{"compound": "chalcopyrite-type SnZnSb₂", "method": "r²SCAN", "lattice constant a [Å]": 6.311, "lattice constant c [Å]": 12.67, "density [g/cm³]": 5.627, "mean distance to the nearest neighbour [Å]": 2.693, "shortest distance from Zn to its first shell of neighbours [Å]": 2.645, "longest distance from Zn to its first shell of neighbours [Å]": 2.645, "observed": "a = 6.273, c = 12.546 Å (chalcopyrite, 298 K), density 5.752 g/cm³ (chalcopyrite, X-ray)"}
{"compound": "VHf₂Ge₂", "space_group": "P4/mbm, No. 127", "method": "PBEsol", "volume [Å³/atom]": 16.8}
{"compound": "Mg₄Cd₄Se₇Te", "space_group": "Pmm2, No. 25", "method": "PET-OMat-S (machine-learned potential)", "shear modulus (Hill average) [GPa]": 15.50, "Young's modulus (Hill average) [GPa]": 41.53, "Poisson's ratio (Hill average)": 0.340, "longitudinal speed of sound in a polycrystal [km/s]": 3.823, "transverse speed of sound in a polycrystal [km/s]": 1.884, "elastic Debye temperature [K]": 204.6}
{"compound": "RhCo3Ni2Ga6", "space_group": "I4/mmm", "method": "r²SCAN", "remark": "doubtful", "bulk modulus [GPa]": 177}
{"compound": "PdK₂Te₂", "space_group": "Cmc2₁, No. 36", "method": "MACE-MPA-0 (machine-learned potential)", "volume [Å³/atom]": 34.8}
{"compound": "Zn₂Sn₃CdO₆", "space_group": "Cmm2, No. 35", "method": "r²SCAN+rVV10", "formation energy [eV/atom]": -1.25}
{"compound": "InAl₅As₃Bi₃", "space_group": "P3m1, No. 156", "method": "SOGGA11-X", "theoretical band gap [eV]": 1.69}
{"compound": "C₁₂H₂₀CoN₂O₁₂", "space_group": "C2/m, No. 12", "system": "at 1.5 GPa", "method": "rVV10", "lattice constant a [Å]": 11.44, "lattice constant b [Å]": 9.586, "lattice constant c [Å]": 7.382, "density [g/cm³]": 1.819, "mean distance to the nearest neighbour [Å]": 1.127, "shortest distance from C to its first shell of neighbours [Å]": 1.085}
{"compound": "RbMgAgTe2", "space_group": "I-4m2", "method": "PBEsol", "static dielectric constant": 11.5}
{"compound": "Pd₂Ti", "space_group": "I4/mmm, No. 139", "system": "at 10 GPa", "method": "AM05", "density of states within about 0.2 eV of the Fermi level [states/eV per atom]": 0.654, "mean Fermi velocity [10⁵ m/s]": 3.459}
{"compound": "B₃AlSb₄", "space_group": "Amm2, No. 38", "method": "r²SCAN", "shear modulus (Hill average) [GPa]": 60.65, "Young's modulus (Hill average) [GPa]": 146.3, "Poisson's ratio (Hill average)": 0.206, "Vickers hardness (empirical estimate) [GPa]": 9.159, "longitudinal speed of sound in a polycrystal [km/s]": 5.511}
{"compound": "RuCoCuAl", "space_group": "P4mm", "method": "PBEsol", "density of states within about 0.2 eV of the Fermi level [states/eV per atom]": 1.169, "mean Fermi velocity [10⁵ m/s]": 2.595, "spin polarisation near the Fermi level [%]": -38.50, "shear modulus (Hill average) [GPa]": 83.59, "Young's modulus (Hill average) [GPa]": 220.6, "elastic constant C11 [GPa]": 238.6}
{"compound": "PtCs₂Sb₂", "space_group": "Cmcm, No. 63", "method": "r²SCAN", "bulk modulus [GPa]": 16}
{"compound": "PtHf₂Se₃Te₃", "space_group": "Cm, No. 8", "method": "HSE06+D3", "theoretical smallest direct gap [eV]": 0.871}
{"compound": "HgGeZn₂Te₄", "space_group": "C2/m, No. 12", "method": "r²SCAN", "formation energy [eV/atom]": -0.14}
{"compound": "Ir₃Si", "space_group": "I4/mcm, No. 140", "system": "biaxially strained by -1% in the (110) plane", "method": "r²SCAN", "lattice constant a [Å]": 5.250, "lattice constant c [Å]": 7.914, "density [g/cm³]": 18.41, "mean distance to the nearest neighbour [Å]": 2.460, "shortest distance from Ir to its first shell of neighbours [Å]": 2.404, "longest distance from Ir to its first shell of neighbours [Å]": 3.089, "observed": "unstrained Ir3Si (SeTl type, I4/mcm): density 18.52 g/cm³; unstrained Ir3Si (U3Si type, I4/mcm): a = 5.222, c = 7.954 Å"}